Simulation summary

According to HSE06 on r2SCAN geometries, a Ga atom (bonded to 5 O at 1.83 to 2.23 Å) in a-InGaZnO4 obtained at a quenching rate of 3 K ps⁻¹ (defect-free quenched configuration #7) (remark: such values missed their lab check; a learned potential made the glass) has a ⁷¹Ga quadrupolar coupling constant C_Q of -23.9 MHz.